According to r²SCAN+rVV10, tetragonal BaAgBi2 (P4/nmm, #129) has a density of 8.60 g/cm³.

According to r²SCAN+U, monoclinic CaBiFeO5 (P21/c, #14) has a formation energy of -1.78 eV per atom.

At the r²SCAN level, tetragonal Ti2Pt2Cu2ZnAl (P-4m2, #115) shows a colour CIELAB (L*) of 76, a colour CIELAB (a*) of 0.00, a colour CIELAB (b*) of 8 and a colour CIELAB (C*) of 8.

According to r²SCAN, monoclinic Mg2VPd8 (C2/m, #12) has a mean Bader charge (Mg) of 1.59 e, a mean Bader charge (V) of 1.28 e and a mean Bader charge (Pd) of -0.56 e.

According to r²SCAN shifted to the HSE06 gap, orthorhombic Cs3IO5 (Cmcm, #63) has a refractive index at 589 nm (along a) of 1.77, a refractive index at 589 nm (along b) of 1.73 and a refractive index at 589 nm (along c) of 1.76.

At the r²SCAN level, monoclinic ScPd8Bi2 (C2/m, #12) shows a field gradient Vzz (Sc) of 0.77 ×10²¹ V/m², a field gradient's asymmetry (Sc) of 0.68, a quadrupole coupling size (Sc) of 4.07 MHz, a highest NQR line (Sc) of 0.830 MHz, a field gradient Vzz (Bi) of -19.9 ×10²¹ V/m² and a field gradient's asymmetry (Bi) of 0.12.

At the r²SCAN level, rhombohedral Ni3Co3S8 (R-3m, #166) shows a permittivity at 633 nm (ε1) of 4.4 and a permittivity at 633 nm (ε2) of 20.

According to r²SCAN+rVV10, rhombohedral CsBS2 (R-3c, #167) has a formation energy of -1.04 eV per atom.

At the r²SCAN level, Zr5Pt (P4/mmm) shows a mean Bader basin volume (Zr) of 20.7 Å³ and a mean Bader basin volume (Pt) of 25.1 Å³.

According to r²SCAN, YAuAl3 (I4mm) has a reflectance (450 nm) of 57 %, a reflectance (550 nm) of 58 %, a reflectance (633 nm) of 59 % and a reflectance (650 nm) of 59 %.

According to r²SCAN, cubic URu2Zn20 (Fd-3m, #227) has a mean Bader charge (U) of 1.25 e, a mean Bader charge (Ru) of -0.82 e and a mean Bader charge (Zn) of 0.02 e.

At the r²SCAN+rVV10 level, orthorhombic CsErZnTe3 (Cmcm, #63) shows a shear modulus of 15.5 GPa, a Young's modulus of 38.1 GPa, a Poisson ratio of 0.23, a density of 5.91 g/cm³, a hydrostatic bulk modulus of 22.3 GPa and a universal anisotropy index of 1.1. In the lab, it shows a density of 5.916 g/cm³ (orthorhombic, 153 K, calculated from X-ray cell).

At the r²SCAN level, RbAgRu2O8 (C2/m) shows a magnetisation of 0.11 T and a spin polarisation at Fermi level of 100 %.

According to r²SCAN+rVV10, triclinic C26H22MnN12 (P-1, #2) has a theoretical band gap of 1.80 eV.

At the r²SCAN level, tetragonal BaZnAl3 (I4mm, #107) shows a quadrupole coupling size (Zn) of 3.01 MHz and a highest NQR line (Zn) of 0.902 MHz.

At the r²SCAN level, rhombohedral ZrNF (R-3m, #166) shows a nearest neighbours (Zr–N) of 2.14 Å and a nearest neighbours (Zr–F) of 2.41 Å.